DFT results

We ran GGA-PBEsol on C-doped monoclinic Hf0.5Zr0.5O2 (P21/c) with 6.25% of cation sites substituted (0 GPa, Hf15Zr15C2O64 quasirandom supercell, single configuration) (remark: not checked against measurements) and found that its shortest pseudocubic lattice parameter is 5.144 Å, its intermediate pseudocubic lattice parameter is 5.155 Å and its long-axis lattice parameter of the pseudocubic cell is 5.304 Å.

We ran PBEsol + defect scattering theory on the Ru self-interstitial in RuSi in Pm-3m (remark: not checked against measurements; a host atom left its site as it relaxed) and found that its dilute-limit defect resistivity per at.% is 39.3 μΩ cm per at.%.

When Si-Si bond oxidation by H2O2 in water (silicon cluster model SiH2(OH)-SiH3) (stepwise oxidation mechanism, 3 additional explicit waters, etchant concentration 1 mol/L) is calculated with ωB97M-V/SMD//B3LYP-D4 (remark: this method missed its lab check), the relative electronic energy of the pre-reactive complex (separated reactants set to zero) is -31.8 kJ mol⁻¹, the ΔEel(separated reactants → TS1, Si–O formation + 2 H transfers) is 26.7 kJ mol⁻¹, the electronic energy of intermediate 1 (adduct) referenced to the infinitely separated reactants is 19.0 kJ mol⁻¹, the electronic energy of TS2 (2 H transfers) relative to the separated reactants is 26.4 kJ mol⁻¹, the electronic energy of the second reaction intermediate (adduct) measured from the reactants at infinite separation is -15.1 kJ mol⁻¹ and the electronic energy of the third transition state relative to the separated reactants (Si-O forms, Si-Si breaks, O-O breaks and H transfer) is 38.5 kJ/mol.

We ran rev-vdW-DF2 on a 4-atom nickel nucleus on the clean GaN(10-10) surface (lowest-energy structure found, unreacted with the surface) (remark: the same calculation in r2SCAN+rVV10 missed its lab check) and found that its binding energy per atom relative to isolated adatoms (positive = bound) is 0.66 eV, its E_detach (one atom to an isolated adatom) is 0.82 eV, its formation energy per metal atom (reference: bulk metal) is 1.19 eV and its fragmentation energy into adsorbed clusters of 2 and 2 atoms is 0.74 eV.

When the gas-phase reaction Te(NMe2)2 → Te(NMe2) + NMe2 is calculated with PBE0-D3(BJ) (remark: not checked against measurements), the bond dissociation enthalpy at 298 K is 164.7 kJ mol⁻¹ and the reaction entropy change at 298 K, 1 bar is 197 J/(mol K).

When a gain peak (mostly the antisymmetric deformation of CH3 bonded to Si) in the infrared difference spectrum (after less before, reacting groups only, field normal to the surface, 20 cm-1 line width) of the step O-H* + SiMe3(NMe2) → O-SiMe3* + HNMe2 on hydroxyl-covered monoclinic ZrO2(-111) with 4.5 bridged OH groups per nm² (1.3 nm² per periodic cell) is calculated with r2SCAN+rVV10 (remark: such values missed their lab check in r2SCAN+rVV10; the product may have lower forms), the harmonic normal-mode frequency is 1460 cm-1.

We ran TASK on a stack of orthorhombic HfO2(100) on amorphous Al2O3 (interface (2)) (remark: one small model of the interface; the same calculation in HSE06 missed its lab check) and found that its valence band offset (VBM of orthorhombic HfO2 less that of amorphous Al2O3) is -0.59 eV and its conduction band offset (CBM of amorphous Al2O3 less that of orthorhombic HfO2) is 0.90 eV.

When the HF2⁻-induced splitting of the Si–N bond of the water-solvated silicon nitride cluster Si(NH2)2F-NHSiH3 (2 additional explicit H₂O, etchant at 1 mol L⁻¹, associative reaction path) is calculated with PBE0-D3(BJ)/SMD//B3LYP-D4 (remark: this method missed its lab check; probably overstates the barrier, as another protonated group would leave first; ωB97M-V's Si-N barriers are far below those from measured etch rates), the Gibbs free energy barrier at 25 °C (largest rise from the reactants or any preceding minimum) is 64.1 kJ mol⁻¹ and the log10 of the pseudo-first-order Eyring rate constant per bond in s⁻¹ at 25 °C and 1 mol/L etchant is 1.6.

When Ir(acac)3 adsorbed on Si-terminated IrSi(011) (axes b < a < c) (acac: acetylacetonate) is calculated with detailed balance with unit sticking on optB88-vdW//rev-vdW-DF2 (remark: the same calculation in rev-vdW-DF2 missed its lab check on binding energies), the log10 of the desorption rate constant in s⁻¹ at 200 °C is -0.8, the log10 of the desorption rate constant in s⁻¹ at 300 °C is 3.0 and the log10 of the desorption rate constant in s⁻¹ at 400 °C is 5.7.

We ran r²SCAN on an Al atom occupying a Ni lattice site in Ni2Si in Pnma (Ni 4c site with nearest-neighbor Si at 2.29 Å) and found that its relaxation volume in a 192-site supercell is 5.2 Å^3, its d_min(defect–Si) is 2.47 Å, its off-centre displacement of the Al defect atom from its site is 0.07 Å and its Bader charge of the Al defect atom is 2.17 e.

We ran rev-vdW-DF2//r2SCAN+rVV10 on the reaction Hf(OtBu)4 → Hf(OtBu)3* + OtBu* (Hf(OtBu)4 = tetrakis(tert-butoxo)hafnium) on bare Pt(111) (1.67 nm² cell) (remark: r2SCAN+rVV10 missed its lab check on barriers; its electronic state is in doubt; the saddle may be that of another motion) and found that its surface reaction barrier starting from the adsorbed state is 0.82 eV and its apparent barrier (transition state vs. separated reactants) is -1.12 eV.

When the tetragonal P42/nmc phase of HfO2 with 3.12% of the O sublattice left vacant without charge compensation (in-plane lattice fixed to that of the (111)-oriented polar phase under -2% biaxial strain, own lowest-energy orientation, Hf32O62 supercell) is calculated with r2SCAN+rVV10 (remark: the tetragonal cell is distorted, and is tetragonal only on average), the volume/cation is 33.70 Å^3 and the average biaxial film stress σf (compressive negative) is 2.4 GPa.

We ran LAK on r2SCAN geometries on an H atom (of a hydroxyl; nearest O at 0.981 and 2.02 Å; its O has Ga at 1.90 Å (which has 5 O), Zn at 1.96 Å (4 O)) at interstitial H (charge -1; as a hydroxyl; nearest metals Zn at 2.4 Å, Ga at 2.5 Å, Zn at 3.0 Å, In at 3.2 Å and Ga at 3.3 Å) in amorphous In-Ga-Zn-O (In:Ga:Zn = 4:2:3) (remark: such values missed their lab check, which had only other elements; a learned potential made the glass; it may ionize in a larger cell; metals trap two of the electrons, and in HSE06 such forms are almost never as stable as charge +1; includes a lasting rearrangement of the glass) and found that its ²H quadrupole coupling constant C_Q is 0.248 MHz and its quadrupole asymmetry parameter η is 0.08.

We ran transition-state theory on optB88-vdW//r2SCAN+rVV10 on the reaction APTES → C9H22NO3Si* + H* (by N-H scission, with the H going to the surface's N; APTES = (3-aminopropyl)triethoxysilane) on bare TiN(100) (1.16 nm² cell, gas at 10 Pa) (remark: r2SCAN+rVV10 missed its lab check on sticking probabilities; crowded by its periodic images; the product can fall back, so it assumes a further step that takes 1 s; the product is barely a minimum; with estimated vibrations) and found that its log10 of net reaction events per site per second at 150 °C, disregarding competing reactions is -14.0, its log10 of net reaction events per site per second at 250 °C, disregarding competing reactions is -10.9, its log10 of net reaction events per site per second at 350 °C, disregarding competing reactions is -8.7 and its log10 of net reaction events per site per second at 450 °C, disregarding competing reactions is -7.3.

We ran harmonic transition-state theory on RPBE//rev-vdW-DF2 on the decomposition of chemisorbed or physisorbed Al(CH3)2F to surface-bound Al(CH3)2 and F on Al/Ni-terminated NiAl(110) and found that its lg(k_fwd/s⁻¹) at 200 °C is 8.3, its lg(k_fwd/s⁻¹) at 300 °C is 9.2, its lg(k_fwd/s⁻¹) at 400 °C is 9.8, its log10 of the site-normalized backward rate constant in s⁻¹ at unit coverages, 300 °C is 12.1 and its log10 of the reactive sticking coefficient at 300 °C is -4.5.

We ran r2SCAN+rVV10 on a surface O atom (bonded to 3 Hf, and to Mo of the adsorbate; 0.3 Å below the adsorbate-free surface's top heavy atom) beside intact adsorbed MoF6 on bare m-HfO2(-111) surface (areal coverage of 0.76 per square nanometer) (remark: at best metastable, as a reacted form is lower) and found that its shortest O-Hf bond distance is 2.28 Å, its longest O-Hf bond distance is 2.55 Å and its O(surface)-Mo(adsorbate) bond distance is 1.84 Å.